Computed values

Al2GaSc3N6 (#8), -0.8% uniaxial strain along [001] by AM05 -> calculated bandgap 2.24 eV
Cs2MnCl4 (dicesium manganese tetrachloride) (#139) by LDA (remark: not the ground state; doubtful: it includes the strain energy of another functional's geometry) -> ΔE_f -1.70 eV per atom [experimental value: Cs2MnCl4 (phase not stated): formation enthalpy = -333.8 kcal/mol (298 K, solution calorimetry)]
Cr2AsTe6 (#162) by PBEsol -> density ρ 6.905 g/cm³, average distance from each atom to its closest neighbor 2.676 Å, cell parameter a 6.833 Å, unit cell dimension c 5.618 Å, mean bond length between the As site and its 6 nearest neighbours 2.834 Å
ordered Ca0.8Sr0.2Te (#166) by r2SCAN -> volume 33.6 Å³/atom
GaNb4C2As (#187), at 3 GPa by PET-OMat-S (machine-learned potential) -> volume 14.5 Å³/atom
Nb4MnRu (Pmmn) by PET-OMat-S (machine-learned potential) -> volume 16.3 Å³/atom
Nb7Ru (I4/mmm) by r2SCAN-L -> DOS within ~0.2 eV of E_F 0.856 states/eV per atom
weberite-type CrNiNa2F7, -1.5% biaxial strain in the (001) plane by PBE0 -> maximum site-projected spin moment 2.898 μB
RuCoYGe2 (#119) by HSE06 -> DOS within ~0.2 eV of E_F 0.305 states/eV per atom
Sc2Se3 (scandium sesquiselenide) (#70), -1.5% uniaxial strain along [001] by r2SCAN -> maximum first-shell Se–neighbour separation r_max 2.727 Å, mean ε_trans 0.345 %
PtCo2Nb3Si3 (#156) by r2SCAN -> DOS within ~0.2 eV of E_F 0.372 states/eV per atom, spin polarization around the Fermi energy 93.72 %, maximum site-projected spin moment 0.930 μB
Fe5Co6In (Immm) by PBEsol+DMFT -> maximum PM-phase persistent d-shell moment 2.443 μB, largest instantaneous d-shell moment m_inst 2.688 μB